Computed values

Task: estimate the GGA-PBEsol result for Pt1 Te5 [P2/m].
Answer: calculated Eg 0.0 eV

Task: estimate the r²SCAN result for antimony incorporated on the phosphorus sublattice in ferrous pyrophosphate [C2/m] (1 in 6).
Answer: ⟨dNN⟩ (dopant site, 4-fold coordination) 1.885 Å

Q: What does GW (G0W0 from PBE) give for strontium thioaluminate [Cccm]?
A: The calculated Eg is 5.3 eV.

Task: estimate the r²SCAN+rVV10 result for Be substituting for Al in Sr2AlNbO6 [Fm-3m] (1 in 4) (remark: doubtful).
Answer: total spin moment ms of the cell 0.310 μB and max. atomic spin moment ms 0.028 μB

Q: What does AM05 give for a neutral aluminum-on-arsenic antisite (site 1 of 5) in Al2 As5 Ga5 Sb2 [P1] (28-atom cell, from the pure elements) (remark: doubtful: it includes the strain energy of another functional's geometry)?
A: The E_form is 2.3 eV.

Task: estimate the vdW-DF-cx result for Ag1 Hf1 Zr2 [P4/mmm] (remark: doubtful: it includes the strain energy of another functional's geometry).
Answer: heat of formation -0.1 eV/atom

Q: What does r²SCAN+rVV10 give for Mo2 S1 Se2 Te1 [Pm]?
A: The heat of formation is -0.6 eV/atom.

Task: estimate the HSE result for the (110) face of Al5 Ni2 Pt2 Ru1 [P4mm] (4.2 Å film).
Answer: WF 5.0 eV